solid Pb(C4H10NS)2 (C4H10NS has SMILES CN(C)CC[S-]), molecular crystal, space group P212121, 4 formula units per primitive cell, an ordered model of a disordered crystal | rev-vdW-DF2 | mean Pb-S bond length 2.691 Å | shortest intermolecular S-H contact 2.78 Å | shortest intermolecular H-H contact 2.17 Å | shortest intermolecular C-H contact 2.82 Å | shortest intermolecular Pb-S contact 3.89 Å